RPBE//rev-vdW-DF2 gives c-[CH(O)CH2CH2CHCHCH2CH2CH]* + O* → c-[C(O)CH2CH2CHCHCH2CH2CH]* + OH* on Pt(111) a reaction barrier referenced to the separately adsorbed reactants of 1.43 eV. r²SCAN on HSE06 geometries gives Cd on the Si site in 4H-SiC (space group P63mc, No. 186) (4H polytype, charge 0, spin 1, on the hexagonal site of Si, about Cs symmetry, nucleus: Cd with 4 C at 2.11 to 2.20 Å, part of the defect, 2.18 Å from the atom with the most spin) a Voronoi atomic spin population ρ of 0.149 electrons. DFT (r2SCAN) predicts that aluminum–silicon co-doped tetragonal ZrO2 (P42/nmc), on 6.25% and 3.12% of cation sites respectively, with 1.56% of O sites vacant as compensation (zero external stress, random alloy modelled by one Zr29Al2SiO63 SQS) (remark: the same calculation in r2SCAN+rVV10 missed its lab check; the polar phase is strongly distorted) has an energy relative to the polar orthorhombic Pca2_1 phase of -33.8 meV per formula unit. rev-vdW-DF2 predicts that the band of the W-F stretch of F bonded to Hf and W (mixed with the Hf-F stretch of F bonded to Hf and W; skeletal bend at W bonded to five F and two O; one mode per cell) at the reacting site after the step O-H* + WF6 → O-WF5* + HF on hydroxylated m-HfO2(-111) with 2.3 terminal and 2.3 bridging OH groups per nm² (A_cell = 1.3 nm²) (remark: not checked against measurements; other bonds also changed, which the equation doesn't show; the product may have lower forms) has a per-cell infrared absorption intensity for light polarized normal to the surface of 2.3 km/mol.